Computed values

Mo2Ag2CuAl3 (space group P4mm)
functional: EAM (force field)
atomic volume: 16.5 Å3/atom

BaSbAs (space group P2$_{1}$/m)
functional: PET-MAD-S 1.6 (machine-learned potential)
atomic volume: 32.7 Å3/atom

BaLaPd2P2 (space group P-3m1)
functional: SG4
atomic volume: 21.8 Å3/atom

LaCoNiAs$_{2}$ (space group P4/nmm)
functional: DFT-PBEsol
atomic volume: 16.3 Å3/atom